## tetragonal HfScSnZn in No. 99
HSE06 results
remark: doubtful: it includes the strain energy of another functional's geometry
energy of formation: -0.27 eV per atom

## hexagonal MnPbSc in No. 194
r2SCAN results
energy of formation: -0.25 eV per atom